{"formula": "monoclinic Te5Se", "sg": "C2/c, No. 15", "xc": "r²SCAN", "ρ [g/cm3]": 5.23, "atomization energy per atom [eV/atom]": 2.28}
{"formula": "rhombohedral Hf6NbN7", "sg": "R3m, No. 160", "xc": "r²SCAN", "ρ [g/cm3]": 13.02, "energy relative to competing phases [meV atom⁻¹]": 18, "atomization energy per atom [eV/atom]": 7.40, "total density of states (TDOS) at EF [per eV per atom]": 0.08}
{"formula": "orthorhombic Pb7Sb2F20", "sg": "Imm2, No. 44", "xc": "r²SCAN+rVV10", "ρ [g/cm3]": 7.35, "energy relative to competing phases [meV atom⁻¹]": 24, "atomization energy per atom [eV/atom]": 4.11}
{"formula": "triclinic Na2Cr3Hf4Si3O24", "sg": "P-1, No. 2", "xc": "r²SCAN", "ρ [g/cm3]": 4.08, "energy relative to competing phases [meV atom⁻¹]": 90, "atomization energy per atom [eV/atom]": 6.08}
{"formula": "Cs2Si2Te2S3", "sg": "P213", "xc": "r²SCAN+rVV10", "ρ [g/cm3]": 3.33, "energy relative to competing phases [meV atom⁻¹]": 41, "atomization energy per atom [eV/atom]": 3.76}
{"formula": "In2Te3", "sg": "R-3m", "experimental value": "In2Te3 (sphalerite, F-43m): density = 5.8 g/cm³ (high-temperature form)", "xc": "HSE06+D3", "ρ [g/cm3]": 7.05, "energy relative to competing phases [meV atom⁻¹]": 27}
{"formula": "monoclinic Cs5SnP3", "sg": "C2/m, No. 12", "xc": "r²SCAN", "ρ [g/cm3]": 3.81, "energy relative to competing phases [meV atom⁻¹]": 97, "atomization energy per atom [eV/atom]": 2.26}
{"formula": "trigonal Sb4Te5", "sg": "P-3m1, No. 164", "xc": "vdW-DF-cx", "ρ [g/cm3]": 6.67, "energy relative to competing phases [meV atom⁻¹]": 65, "total density of states (TDOS) at EF [per eV per atom]": 0.55}
{"formula": "NiZnGa4", "sg": "P4/mmm", "xc": "GGA-PBEsol", "ρ [g/cm3]": 7.21, "energy relative to competing phases [meV atom⁻¹]": 55, "total density of states (TDOS) at EF [per eV per atom]": 0.36}
{"formula": "tetragonal Rb2MgI2Cl2", "sg": "I4/mmm, No. 139", "xc": "r²SCAN+rVV10", "ρ [g/cm3]": 3.73, "energy relative to competing phases [meV atom⁻¹]": -7, "atomization energy per atom [eV/atom]": 3.21}
{"formula": "orthorhombic CdBeSi2N4", "sg": "Pmn21, No. 31", "xc": "r²SCAN+rVV10", "ρ [g/cm3]": 4.86, "energy relative to competing phases [meV atom⁻¹]": 130, "atomization energy per atom [eV/atom]": 5.25}
{"formula": "monoclinic NaBiS2", "sg": "C2/c, No. 15", "xc": "r²SCAN", "ρ [g/cm3]": 5.09, "energy relative to competing phases [meV atom⁻¹]": 18, "atomization energy per atom [eV/atom]": 3.18}